Calculated properties

| Formula | Space group | Case | Theory | Remark | Result |
|---|---|---|---|---|---|
| a-GaZnO (Ga:Zn = 1:5) | - | Zn atom (bonded to 4 O at 1.92 to 2.00 Å), pristine structure from quench run 5 | LAK on r2SCAN geometries | such values missed their lab check; a learned potential made the glass | ⁶⁷Zn C_Q -12.3 MHz |
| HfZrO4 | Pc | S on O's site, polar orthorhombic phase, Hf and Zr in alternate (001) planes, charge -1, spin 1/2, on the O site with 1 Hf and 2 Zr at a mean 2.11 Å, about C1 symmetry, nucleus: Zr with 6 O at 2.10 to 2.38 Å and 1 S at 2.37 Å, with the most spin | DD-PBE0 on HSE06 geometries | - | Voronoi atomic spin population ρ 0.378 electrons |
| orthorhombic HfSi$_2$ | Cmcm, orthorhombic | free-standing wire, 1.3 nm across and running along [100],, wire stoichiometry Hf$_{10}$Si$_{20}$, 30 atoms in the 1D unit cell, temperature 300 K, axial current flow | r2SCAN | not checked against measurements; partly reconstructed from the ideal cut | ballistic quantum conductance at ΔE$_F$ = -0.2 eV 3.36 G₀; ballistic quantum conductance at ΔE$_F$ = -0.1 eV 2.07 G₀; ballistic quantum conductance at ΔE$_F$ = +0.1 eV 5.85 G₀; ballistic quantum conductance at ΔE$_F$ = +0.2 eV 5.97 G₀ |
| monoclinic ZrO$_2$ | - | Zn$_{\mathrm{Zr}}$ center, μ$_{tot}$(q = -1) = 1 μB, μ$_{tot}$(q = -2) = 0 μB | HISS | one charge is never the lowest (negative U); this method missed its lab check | (1-/2-) defect level above the top of the valence band 1.60 eV; (1-/2-) defect level below the bottom of the conduction band 4.53 eV |
| monoclinic HfO2 | P21/c | Sn on Hf's site next to interstitial O, charge -1, spin 1/2, about C1 symmetry, nucleus: O with 1 O at 2.04 Å and 3 Hf at 2.08 to 2.20 Å, 2.04 Å from the atom with the most spin | HSE06 | this charge is never the stable one | isotropic ¹⁷O hyperfine constant A$_{iso}$ -53.2 MHz; electron–nuclear dipolar coupling constant T for ¹⁷O (A∥ = A$_{iso}$ + 2T) -63.8 MHz; quadrupolar coupling constant χ of oxygen-17 -3.99 MHz; asymmetry parameter η 0.38; Voronoi atomic spin population ρ 0.376 electrons; s-projected spin magnetization within the atom's PAW sphere 0.009 electrons |
| HfF$_4$(100) plus one HfF$_4$ unit | - | reaction Hf(Me2amd)2* + F* + H(Me2amd)(g) → Hf(Me2amd)3* + HF(g) (Me2amd = N,N'-dimethylacetamidinate) at the added Hf atom (originally bonded to 6 F), surface area of 1.52 nm² per cell | RPBE//r2SCAN+rVV10 | not checked against measurements; a state may be metastable | ΔE$_{rxn}$ for the ligand-uptake step 1.13 eV |
| Si$_2$Cl$_6$* → 2 SiCl$_3$* at the Si-terminated Mo$_3$Si(110) surface covered beforehand by 3.0 N(CH$_3$)$_2$ per square nanometre | - | in-plane cell area 1.35 nm² | harmonic transition-state theory on RPBE//rev-vdW-DF2 | the layer rearranges into a higher form than its reference, and a lower one may exist; no saddle was found on the path; may be too fast, as any rise to the separated fragments isn't counted; the reactant is unbound in this method, so this means little | log10(k$_1$/s⁻¹), forward step, T = 200 °C -21.8; log10(k$_1$/s⁻¹), forward step, T = 300 °C -15.8; log10(k$_1$/s⁻¹), forward step, T = 400 °C -11.5 |
| HfO$_2$ on InGaZnO$_4$ (both amorphous) | - | O atom (bonded to 4 Hf at 2.20 to 2.46 Å; 1.3 Å from the defect's centre; 3.0 Å into the amorphous HfO2 from the interface) at an O vacancy (charge +2; 3.7 Å into the amorphous HfO2 from the interface) in a stack | r2SCAN ΔSCF on HSE06 geometries | atoms' shifts narrowly missed their lab check; one small model of the interface; includes a wider rearrangement of the stack | ΔE$_B$(O 1s) relative to the same atom in the defect-free system 0.61 eV |
| anatase TiO$_2$ | I4$_1$/amd, tetragonal | N$_{\mathrm{O}}$ center, spin magnetic moments of 1 and 0 μB in charge states +2 and +1, respectively, metastable in charge state +1 | HSE06 | one charge is never the lowest (negative U); it has rearranged away from the named sites; a lower electronic state was found; one vibration describes it poorly; the host also self-traps holes; such values missed their lab check | emission linewidth at 0 K for hole capture by the +1 charge state 0.52 eV |
| Ru | Fm-3m | in biaxial tension in (110), equal strains in the plane, free along its normal | r2SCAN | past the first instability in r2SCAN | Ru–Ru bond length (most elongated bond, biaxial strain ε = 4%) 2.783 Å; Ru–Ru bond length (most elongated bond, biaxial strain ε = 6%) 2.837 Å; Ru–Ru bond length (most elongated bond, biaxial strain ε = 8%) 2.890 Å; Ru–Ru bond length (most elongated bond, biaxial strain ε = 10%) 2.944 Å; Ru–Ru bond length (most elongated bond, biaxial strain ε = 12%) 2.997 Å; Ru–Ru bond length (most elongated bond, biaxial strain ε = 14%) 3.051 Å |
| zircon-type HfSiO$_4$ | - | vanadium dopant on a silicon site | r2SCAN | - | distance between V and its nearest neighbor O in the +1 charge state 1.70 Å; distance of the V atom from the lattice site, charge +1 0.00 Å; distance between V and its nearest neighbor O in the 0 charge state 1.77 Å; distance of the V atom from the lattice site, charge 0 0.00 Å; distance between V and its nearest neighbor O in the -1 charge state 1.84 Å; distance of the V atom from the lattice site, charge -1 0.00 Å |
| P-4m2 phase of GaAlAs$_2$ with oxygen substituted for 1.56% of its arsenic atoms (3.4×10²⁰ dopants per cm³) | - | ordered alloy, periodic array of neutral dopants, at the undoped r2SCAN lattice, site symmetry mm2, no spin-orbit coupling | r2SCAN | not checked against measurements; another form is close in energy, and other methods may prefer it; other states lie between the host-like edges | calculated Δ(E$_C$ − E$_V$) on doping for the host-like band edges 0.064 eV |
| rearranged form of bare β-Si3N4(0001) | - | one impact of a neutral 25 eV Ar atom, incident along the normal, on a line that passes 0.67 Å from N 0.5 Å below the top and 1.64 Å from Si 0.9 Å below the top, slab at 0 K | r2SCAN molecular dynamics | one trajectory, not a mean | total kinetic energy of the atoms remaining at the end of the 312 fs trajectory 4.59 eV; potential energy change at the end of the simulation (312 fs) 4.80 eV; accumulated damping loss E$_{damp}$ to the surrounding solid at the last time step (t = 312 fs) 12.41 eV |
| a-InGaZnO$_4$ obtained at a quenching rate of 3 K ps⁻¹ | - | Ga atom (neighbours O at 1.84, 1.84 and 1.87 Å; H at 1.62 Å; nearest metal Ga at 3.01 Å; 1.62 Å from the defect) at an O vacancy holding one H (charge 0; as H on metal; the missing O was bonded to 1 In, 1 Ga and 2 Zn; nearest metals Ga at 2.0 Å, In at 2.1 Å, Zn at 2.1 Å, Ga at 2.9 Å and Zn at 3.3 Å) | r2SCAN | not checked against measurements; a learned potential made the glass; this method's Ga and In couplings were 30 to 70% too small in two measured radicals; the isotropic part lacks core polarization; this form is never the stable one in HSE06 | isotropic ⁶⁹Ga hyperfine interaction A$_{iso}$ 142 MHz; smallest-magnitude principal value of the ⁶⁹Ga hyperfine tensor 135 MHz; intermediate-magnitude principal value of the ⁶⁹Ga hyperfine tensor 136 MHz; largest-magnitude principal component of the gallium-69 hyperfine interaction 155 MHz |
| reaction AlH(N(CH3)2)* → Al(N(CH3)2)* + H* on Al/Cu-terminated θ-CuAl2(101) | - | - | rev-vdW-DF2 | - | r(Al···H) of the scissile bond in the transition structure 2.47 Å; magnitude of the imaginary vibrational wavenumber at the saddle point, slab kept rigid 574 cm⁻¹; q$_{Bader}$(ads) at the TS -0.23 e; zero-point energy contribution to the forward activation barrier -0.05 eV |
| near-interface Al_Ga in the pseudomorphic Al$_{0.25}$Ga$_{0.75}$N/GaN(0001) heterostructure | - | in GaN, 3.6 Å from interface 1 (GaN (0001), Ga face, against Al$_{0.25}$Ga$_{0.75}$N), 4 N neighbours | HSE06 | one site in one model | spin-only total magnetic moment of the supercell, charge state 0 0.00 Bohr magnetons; Al–N bond length, the shortest bond of the Al atom, in charge state 0 1.895 Å; IAO charge of the Al atom, charge state 0 1.08 e |
| alpha-Al$_2$O$_3$ | R$\bar{3}$c, rhombohedral | Ge$_{\mathrm{Al}}$–Hf$_{\mathrm{Al}}$, charge -2, atom: Ge with 3 O at 2.04 Å and 1 Al at 2.46 Å, part of the defect | PBEsol ΔSCF on r2SCAN geometries | such values missed their lab check | Ge 2p core-level binding energy shift relative to substitutional Ge on the Al site in charge state +1 -4.74 eV |
| 4H-SiC | P6$_3$mc, hexagonal | F$_{\mathrm{C}}$–Sc$_{\mathrm{Si}}$, 4H polytype, charge +1, spin 1/2, on the hexagonal site of C and the quasi-cubic site of Si, about Cs symmetry, nucleus: Si with 4 C at 1.87 to 1.90 Å, 2.89 Å from the atom with the most spin | PBEsol on HSE06 geometries | the isotropic part lacks core polarization | ²⁹Si isotropic hyperfine coupling constant -36.6 MHz; axial spin-dipolar term b of the ²⁹Si A-tensor (A∥ = a$_{iso}$ + 2b) -3.18 MHz |
| parallel bilayer of CdCl2 on GaSe midway between AbbA BcA and AbbA CaB stacking | - | bottom-up stacking notation, uppercase anions, strained into a commensurate 1×1 cell | LDA | not checked against measurements | stacking energy relative to AbbA BcA 11.88 meV per unit cell; spacing of the atomic planes bounding the van der Waals gap 3.135 Å; potential step (top vacuum minus bottom vacuum) 53.3 mV |
| fluorine-modified bixbyite Y$_2$O$_3$(111) with bridging fluorine at an areal density of 3.1 atoms/nm² | - | etch step *YF + HCl(g) → *YF-Cl + H (on 1 O), where Cl is shared with Y and Y (HCl splitting its H-Cl bond), at a site with one Y that starts bonded to O at 2.21, O at 2.27, O at 2.30, O at 2.32, O at 2.34 and F at 2.40 Å, 1.94 nm² cell | HSE06-D3(BJ)//r2SCAN+rVV10 | not checked against measurements | reaction energy from separated reactants to product -2.00 eV |
| α-quartz GeO2 | P3121 | Si on Ge's site next to Y on Ge's site, charge 0, spin 1/2, about C1 symmetry, nucleus: Ge with 4 O at 1.73 to 1.80 Å, 1.8 Å from the atom with the most spin | DD-PBE0 on HSE06 geometries | a lower, rearranged state exists; the isotropic part lacks core polarization | isotropic ⁷³Ge hyperfine constant 20.7 MHz; anisotropic ⁷³Ge hyperfine coupling constant b (A∥ = a + 2b) 0.53 MHz |
| bare (10$\bar{1}$0)-oriented GaN surface | - | ordered monolayer of the carboxylic acid C12H24O2 (R-COOH → RCOO* + H*, R = undecyl, H* on a surface anion) | optB88-vdW on rev-vdW-DF2 geometries | this kind of calculation missed its lab check | surface density that minimises the energy per adsorbed molecule (2.43, 3.04 and 4.06 compared) 3.04 molecules/nm² |
| In-Ga-Zn oxide (amorphous, 3:1:1 metal atomic ratio) | - | O atom (bonded to 1 In and 2 Ga; 2.80 Å from the defect) at interstitial H (charge +1; as a hydroxyl; nearest metals In at 2.5 Å, Ga at 2.6 Å, In at 2.7 Å, In at 2.7 Å and In at 2.7 Å) | r2SCAN | not checked against measurements; a learned potential made the glass; without the cell's charged background, about 0.2 eV higher per unit of positive charge; with the core hole its sign may differ | O 1s binding energy shift without final-state effects, relative to the O average in the defect-free film 0.32 eV; defect-induced initial-state shift in the O 1s binding energy of the same atom 0.07 eV |
| AlH(CH$_3$) on Al-terminated RuAl(100) pre-covered with 3.1 Cp nm⁻² | - | in-plane cell area 1.61 nm² | r2SCAN+rVV10//rev-vdW-DF2 | the same calculation in rev-vdW-DF2 missed its lab check on clean surfaces | formation energy with respect to solid Al and gas-phase CH$_4$ 0.09 eV |